{"compound": "Li₃PSe₄", "space_group": "P-43m", "method": "r²SCAN+rVV10", "modulus of rigidity (G) [GPa]": 4.4, "Young modulus [GPa]": 11.5, "Poisson coefficient": 0.30, "ρ [g/cc]": 2.57, "inverse volume compressibility [GPa]": 9.8, "universal anisotropy index A^U": 2.7}